First-principles data

Crystal, System, Method, Remark, "A_iso(73Ge) of the atom with the highest spin population, q = 0 [MHz]"
Ge vacancy with added 3 H near the interface of pseudomorphic Si0.5Ge0.5 on Si(001), distance from interface 1 into the Si0.5Ge0.5: 3.5 Å, HSE06, one site in one model; this method missed its lab check, -152.0